Calculations on Ba2Ti6O13 (C2/m, No. 12) with r2SCAN meta-GGA yield an elongation ratio of the Wulff shape of 1, an ECS flatness of 1.213, an area fraction of the dominant facet family in the Wulff shape of 21 %, an average surface energy of the equilibrium crystal shape of 0.97 J m⁻², a nanoparticle formation energy (size 5 nm) of -3.262 eV per atom and a sphericity of the equilibrium crystal shape of 0.91.

Calculations on a Ba16Ag8Sc7AlO32(2 1 1) slab (I4/mmm, No. 139) with r2SCAN meta-GGA yield a surface formation energy of 1.02 J m⁻².

Calculations on LiMgPdSn-type VFeCoAl with r2SCAN meta-GGA yield an elongation ratio of the Wulff shape of 1, an ECS flatness of 1, an average surface energy of the equilibrium crystal shape of 2.644 J m⁻², a nanoparticle formation energy (size 5 nm) of -0.096 eV per atom and a sphericity of the equilibrium crystal shape of 0.95.

With r2SCAN meta-GGA, we obtain for a Cu3In2GaSe6(1 0 0) slab (C2, No. 5) a surface formation energy of 0.69 J m⁻².